Calculated properties

* α-As$_{2}$Te$_{3}$, $\mathrm{Fe_{As}}$ center (6-fold site), 1 in 12: DD-RSH-CAM net spin moment of the cell 5 μB, largest spin moment on one atom 3.994 μB
* HInO$_{2}$ (space group P2$_{1}$3), neutral $\mathrm{V_{In}}$ center, 64-atom cell: r²SCAN+D4 net spin moment of the cell 3 μB, largest spin moment on one atom 0.723 μB